| Compound | Space group | Case | Theory | EA [eV] |
|---|---|---|---|---|
| CuHPO4 | R-3 | (02-21) surface, ending in O (out of CuO) over H, 3 O, P, Cu (out of CuO), O, O, HPO, CuO, Cu, HPO, O, 2 O, 2 O, O, HPO, Cu, CuO, HPO, O, O and CuO, from the bulk band edges | HSE06 hybrid DFT | 4.57 |
| La1 P5(010) surface | P21/m | terminated by 2 P, with P beneath, from the bulk band edges | HSE06 hybrid DFT | 4.50 |
| Nb2 Ni1 O6(010) surface | Pbcn | terminated by 6 O, with Ni beneath, from the bulk band edges | HSE06 hybrid DFT | 4.77 |
| SnV4O12 | C2 | (001) surface, ending in O over half a plane of V and O, from the bulk band edges | r2SCAN meta-GGA | 5.96 |